Simulation summary

## TiO₂:La,W (rutile, 2 La_Ti + 1 W_Ti in 16 f.u.), lowest arrangement found, stress-free, space group P1, the ideal rutile cell's axes a ≤ b
GGA-PBEsol results
remark: not checked against measurements; the rutile cell is partly reconstructed; the rutile cell can't hold a distortion that may lower it; the cell is polar, so this may be a frozen ferroelectric's response; undoped rutile TiO2 comes out much too soft; includes local shifts around the defects
P_ion (formal charges): 37.5 μC cm⁻²

## CH₃CH(CH₃)NCHCHNC(CH₂)CH₃ on the Al-terminated (100) surface of NiAl
optB88-vdW//rev-vdW-DF2 results
remark: the same calculation in rev-vdW-DF2 missed its lab check on binding energies
harmonic free energy of adsorption at 10 Pa and 200 °C: -3.51 eV
harmonic free energy of adsorption at 10 Pa and 300 °C: -3.15 eV
harmonic free energy of adsorption at 10 Pa and 400 °C: -2.81 eV

## hexagonal tantalum nitride TaN (No. 189), Na interstitial (Naᵢ)
r2SCAN meta-GGA results
remark: not checked against measurements; may not be converged with the cell's size
heat of solution of Na from bulk sodium: 9.70 eV

## O-vacancy center plus extra H in the near-interface region of the Si₄O₅N₂/Si(001) structure, 1.5 Å into the amorphous Si4O5N2 from interface 1
r2SCAN meta-GGA results
remark: one site in one model; the passivant doesn't stay bonded at the defect; not checked against measurements
H binding energy, E_F at the top of the Si valence band, reference interstitial H 4.3 Å into amorphous Si₄O₅N₂, positive when bound: 0.92 eV
H passivation (binding) energy vs. interstitial H at 4.3 Å depth in amorphous Si₄O₅N₂, E_F − E_V = E_g/2 in Si, positive if bound: 0.84 eV
binding energy of H relative to an interstitial H 4.3 Å into the amorphous Si₄O₅N₂, E_F at the conduction-band minimum of Si (positive = bound): 0.67 eV

## C adatom sitting over a second-layer C, with a dangling bond and three Si back-bonds, near the SiO₂ interface on polar 4H-SiC faces, 0.5 Å into the amorphous SiO2 from interface 1, the Si face, (0001), of 4H-SiC against SiO2, total charge 0, reaction: C• + HF → C-F + H
LC-ωPBE results
remark: one path at one site in one model; an end point may not be fully relaxed; not checked against measurements
asymptotic reaction energy (separated reactants to separated products): 1.16 eV

## HfS₂ (P-3m1) with 4.17% of the Hf sites occupied by V (6.2×10²⁰ cm⁻³), bulk layered crystal, periodic array of neutral dopants, at the undoped r2SCAN+rVV10 lattice, no spin-orbit coupling
TASK on r²SCAN+rVV10 geometries results
remark: not checked against measurements; one dopant per cell can't show mixed charge states
no. of free carriers per dopant (host conduction or valence band): 0.00

## β-Si3N4(0001) with 6.0 NH2 and 6.0 NH per nm², reaction N-SiH2Cl* + NH3 + NH3 → N-SiH2(NH2)* + NH3·HCl (co-reactant's ligand exchange; following N-H* + SiH2Cl2 → N-SiH2Cl* + HCl; the grafted Si is bonded to one NH of the surface), 1.50 nm² cell
transition-state theory on ωB97M-V//r²SCAN+rVV10 results
remark: r2SCAN+rVV10 missed its lab check on barriers; the products lie above the transition state; this method's largest rise lies between other states
common logarithm of the rate constant in s⁻¹ for the adsorbed reactant to cross the barrier at 100 °C: 7.5
common logarithm of the rate constant in s⁻¹ for the adsorbed reactant to cross the barrier at 200 °C: 8.5
common logarithm of the rate constant in s⁻¹ for the adsorbed reactant to cross the barrier at 300 °C: 9.1
common logarithm of the rate constant in s⁻¹ for the adsorbed reactant to cross the barrier at 400 °C: 9.6

## zinc-blende AlAs (F-43m), Be on Al's site next to Si on Al's site, charge 0, Cs symmetry, local vibrational mode: the 2nd highest of 3
r2SCAN meta-GGA results
wave number within the harmonic approximation: 460 cm⁻¹
vibrational wavenumber in the harmonic approximation using a cell with 64 sites and a single k point: 465 cm⁻¹

## an As dangling bond (backed by two Ga and one As) near the interface of Al2O3 on As-terminated GaAs(001), 1.2 Å into the GaAs from interface 1, the upper As-terminated (001) face of GaAs against Al2O3, total charge 0, reaction: As• + HF → As-F + H
RPBE results
remark: one path at one site in one model; the released atom ends up bonded, not free; an end point may not be fully relaxed; more than one step, with one saddle converged; not checked against measurements
E_a,rev: 0.95 eV

## Fe_4 on TiN(111):O, with O in all sites of the next N layer, lowest form found, unreacted with the surface
RPBE results
remark: the same calculation in r2SCAN+rVV10 missed its lab check; rests on an intact structure that is metastable against reacting with the surface; an idealized termination
detachment energy of one atom to an isolated adatom: 0.66 eV

## Re3 supported on 4H-SiC(0001) with one H bonded to every surface Si atom, lowest form found, including any reaction with the surface
r²SCAN+rVV10 results
remark: this method missed its lab check; it reacts with the surface, and a lower structure may well be missing
E_b = [n E_adatom/slab − E_cluster/slab − (n − 1) E_slab]/n: 1.44 eV
E_f/atom, referenced to the bulk metal: 3.38 eV
E_b = (E_slab + n E_atom − E_cluster/slab)/n: 4.58 eV

## CdS (F-43m), in tension along [100], other stresses relaxed
r2SCAN meta-GGA results
remark: past the first instability in r2SCAN
relative change in volume ΔV/V_0 under 40% tensile strain: 9.8 %
relative change in volume ΔV/V_0 under 42.5% tensile strain: 10.9 %
relative change in volume ΔV/V_0 under 45% tensile strain: 12.0 %
relative change in volume ΔV/V_0 under 47.5% tensile strain: 13.1 %
relative change in volume ΔV/V_0 under 50% tensile strain: 13.9 %
relative change in volume ΔV/V_0 under 52.5% tensile strain: 13.9 %

## diffusion of N within the plane of the Σ3 (112)/[11̄0] symmetric tilt GB of FCC Rh
r2SCAN meta-GGA results
remark: this method missed its lab check
energy of the segregated solute minus that at its most stable site in bulk Rh: -0.78 eV

## the reaction Ru(CH2CHCHCH2)(PhEt)* → Ru(CH2CHCHCH)(PhEt)* + H* on Ru(10-15) precovered with 5.9 O per nm², 1.69 nm² cell, PhEt: ethylbenzene
r²SCAN+rVV10//rev-vdW-DF2 results
remark: the same calculation in rev-vdW-DF2 missed its lab check on clean surfaces' barriers; the layer rearranges into a higher form than its reference, and a lower one may exist; the search may have missed a lower arrangement of the layer; it binds differently on the clean surface
difference in gas-referenced transition-state energy between the covered and clean surfaces (covered − clean): 1.47 eV

## gaseous Fe(CO)3(py)⁺, quartet, cation of: tricarbonyl(pyridine)iron
r²SCAN-D4//ωB97X-D3(BJ) results
remark: a ground state's spin is unsure
E_elec(S = 1/2) − E_elec(S = 3/2): -0.31 eV

## tetragonal tin oxide SnO₂ (No. 136), rutile-type structure, in tension along [001], other stresses relaxed
r2SCAN meta-GGA results
remark: past the first instability in r2SCAN
relative change in volume ΔV/V_0 under 22.5% tensile strain: 7.5 %
relative change in volume ΔV/V_0 under 25% tensile strain: 8.7 %
relative change in volume ΔV/V_0 under 27.5% tensile strain: 9.7 %
relative change in volume ΔV/V_0 under 30% tensile strain: 10.9 %
relative change in volume ΔV/V_0 under 32.5% tensile strain: 12.1 %
relative change in volume ΔV/V_0 under 35% tensile strain: 13.4 %

## clean (101̄0) surface of AlN, reaction H2 → H* + H* (dissociative adsorption), 0.93 nm² cell
rev-vdW-DF2//r²SCAN+rVV10 results
remark: not checked against measurements
energy of adsorption before reaction, with negative values for bound states: -0.22 eV
ΔE_rxn from the separated reactants to the product: -1.25 eV
energy change from the separated reactants to the product, at the best site located: -1.56 eV

## cubic cobalt silicide CoSi₂ (No. 225), substitutional Y on the Co site (YCo)
RPBE on r²SCAN geometries results
remark: not checked against measurements
dissolution energy of Y with elemental bulk Y and Co as reference states: 3.73 eV

## a-In–Ga–Zn–O with cation ratio In:Ga:Zn = 3:1:1, O atom (bonded to 2 In and 2 Zn at 1.91 to 2.34 Å), defect-free, quenched sample 6
LAK on r²SCAN geometries results
remark: such values missed their lab check; a learned potential made the glass
electric quadrupole coupling constant C_Q of the O-17 nucleus: 3.18 MHz

## HCl on Al/Rh-terminated RhAl(110) in the presence of preadsorbed oxygen (8.9 × 10¹⁴ atoms/cm²), 1.01 nm² cell
rev-vdW-DF2 results
remark: the surface itself rearranges; an adsorbed state may be short-lived; only a state on top of the layer, and a chemisorbed one may have been missed; may include a further rebuilding of the surface
Bader charge on the adsorbate (net): -0.02 e
change in work function due to adsorption: 0.16 eV
highest harmonic vibrational frequency of the adsorbate: 2321 cm⁻¹

## Si(111), with one OH on each top Si atom, ordered monolayer of the silanetriol C10H7F17O3Si (O-H* + R-Si(OH)3 → O-Si(OH)2R* + H2O, R = 1H,1H,2H,2H-perfluorodecyl), 2.61 molecules per nm², 1 per cell
rev-vdW-DF2 results
remark: this kind of calculation missed its lab check; such changes were mostly too negative; the silanes aren't cross-linked
surface-dipole contribution to the work function change on coating (vacuum-level step, no band bending): 0.38 eV

## adsorbed Al monomer at a type-B step (triangular microfacet) on Pd(111)
RPBE results
remark: the same calculation in r2SCAN+rVV10 missed its lab check on barriers; the adatom is metastable, as it's lower once it enters or rearranges the surface; the slab's magnetism may be an artefact
hop barrier on the terrace at the top of the step: 0.148 eV
step-edge diffusion barrier (hopping along the step's foot): 0.272 eV
activation energy for hopping down over the step edge, starting at the upper edge: 0.555 eV
E_ES (hopping), descent saddle relative to terrace saddle: 0.422 eV
descent saddle-point energy for the exchange mechanism, relative to the upper-edge adsorption site: 0.069 eV
additional step-edge barrier for exchange descent, taken as descent saddle energy minus terrace saddle energy: -0.064 eV

## the reaction Zr(cyclo[C(CH2)CHCHCHCH])(CH3O)(MeCp)(CH3)* → Zr(CH3O)(MeCp)(CH3)* + cyclo[C(CH2)CHCHCHCH]* on Al-terminated D023-ZrAl3(110)
rev-vdW-DF2 results
remark: this method puts whole depositions too far uphill
reaction energy with each species adsorbed separately: -0.41 eV

## otherwise clean Si(001)-2×1, with its top layer of Ge, reaction SiH2Cl* → SiH2* + Cl* (decomposition of an adsorbed fragment; the group's Cl moves to a surface Ge atom that is three or more bonds from its site, and its Si atom bonds to a surface Ge atom that is two bonds from its site) at the two atoms of one dimer (Ge-SiH2Cl and Ge-Cl), 2.36 nm² cell
HSE06-D3(BJ)//r²SCAN+rVV10 results
remark: not checked against measurements; the reference surface relaxed to a lower form
energy of reaction to the product, lowest-energy site found: -0.01 eV

## MgO (Fm-3m), Ti on Mg's site next to a vacancy of Mg, in its lowest form at each charge
DD-r²SCAN results
remark: the supercell may bias an open shell's anisotropy; not checked against measurements
lowest of the three principal elastic dipole components, charge -1, Fermi level pinned to the VBM (positive = lattice dilation): 2.5 eV
elastic dipole tensor, middle principal component, q = -1, E_F at VBM, positive if the defect expands the lattice: 3.8 eV
largest principal value of the elastic dipole tensor in charge state -1 with the Fermi level at the VBM (positive for lattice expansion): 5.3 eV

## α-Al₂O₃, vacancy–Y complex (VAl–YAl), in its lowest form at each charge
DD-r²SCAN results
remark: not checked against measurements
relaxation volume in charge state -1 with the Fermi level at the valence band maximum: 15.6 Å^3
relaxation volume of the defect with charge -1, electron chemical potential at the CBM: 7.6 Å^3
formation energy shift per percent of tensile biaxial (001) strain, q = -1, at E_F = E_V: -379 meV/%
lowest slope of formation energy vs. tensile strain among defect orientations, uniaxial stress along [100], charge -1, Fermi level at the valence band maximum: -222 meV/%
maximum strain derivative of the defect formation energy over orientations, uniaxial tension along [100], charge state -1, Fermi level at the VBM: -39 meV/%

## OH-terminated α-cristobalite SiO₂(101) bearing 4.9 single Si–OH groups per square nanometer, O atom (in C4H11O2Si; bonded to C and Si; accepting an H bond from O; one of 2 alike) of the adsorbed product of the step O-Si(OEt)3* → O-SiH(OEt)2* + MeCH=O (earlier: Si(OEt)4 binds at O-H and loses OEt as EtOH), coverage 0.61 per nm²
r²SCAN ΔSCF on r²SCAN+rVV10 geometries results
remark: its lab check passed, but had no case like this; the product may have lower forms
E_B(O 1s) (adsorbate-free surface E_vac = 0, calibrated to one experimental line): 538.28 eV
E_B(O 1s) − E_B(substrate O 1s): 0.31 eV
initial-state contribution to the substrate-referenced oxygen 1s binding-energy shift: 0.38 eV
final-state contribution to the O 1s core-level shift relative to the substrate peak: -0.07 eV

## reaction C6H6* → cyclo[CCHCHCHCHCH]* + H* on Ru/Si-terminated CsCl-type RuSi(110) precovered with 14.4 Si per nm², 0.97 nm² cell
rev-vdW-DF2 results
remark: not checked against measurements; the surface itself rearranges
reaction energy with each species adsorbed separately: -0.02 eV

## amorphous Ga-Zn-O with Ga:Zn = 5:1, Ga atom (neighbours O at 1.83, 1.83, 1.86 and 1.88 Å; nearest metal Ga at 3.14 Å; 4.22 Å from the defect) at an O vacancy (charge +1; the missing O was bonded to 3 Ga; nearest metals Ga at 1.9 Å, Ga at 2.1 Å, Ga at 2.9 Å, Ga at 3.0 Å and Zn at 3.5 Å)
HSE06 on r²SCAN geometries results
remark: a learned potential made the glass; this form is never the stable one in HSE06
s contribution to the local spin moment in the PAW sphere: 0.002 electrons
p contribution to the atom's net spin in its projector augmented-wave (PAW) sphere: 0.003 electrons
d contribution to the atomic spin moment inside the PAW sphere: 0.000 electrons

## the third transition state in the aqueous oxidation of the Si-P bond of Si(OH)3-PH2 (a cluster model of phosphorus-doped silicon) by HO2⁻, 3 further explicit waters, etchant at 1 mol/L, multistep oxidation; at this point: P-O forms and O-O breaks
B3LYP-D4/C-PCM results
silicon–phosphorus separation along the bond to the leaving group: 5.057 Å
magnitude of the imaginary frequency ν‡: 500 cm⁻¹

## amorphous In-Zn-O with In:Zn = 1:2, O atom (bonded to 1 In and 3 Zn; 3.69 Å from the defect) at interstitial H (charge -1; as a hydroxyl; nearest metals Zn at 2.7 Å, In at 2.7 Å, Zn at 2.8 Å, Zn at 3.1 Å and Zn at 3.1 Å)
r2SCAN meta-GGA results
remark: not checked against measurements; a learned potential made the glass; it may ionize in a larger cell; metals trap two of the electrons, and in HSE06 such forms are almost never as stable as charge +1; includes a lasting rearrangement of the glass; without the cell's charged background, about 0.2 eV higher per unit of positive charge; with the core hole its sign may differ
O 1s binding energy shift without final-state effects, relative to the O average in the defect-free film: -0.22 eV
O 1s BE shift (initial state only, same atom, defective minus pristine): 0.31 eV

## substitutional La_Ti in the a-HfO₂-based stack between TiN(001) electrodes, O excess 5.2 nm⁻², 1.2 Å from the electrode's outer plane at interface 1, at a site bonded to 5 N + 1 O, 8.6×10¹³ per cm²
LAK results
remark: one site in one model; includes a wider rearrangement of the stack; only its sign was checked against measurements
ΔSBH for electrons (positive = increase in effective work function): 0.14 eV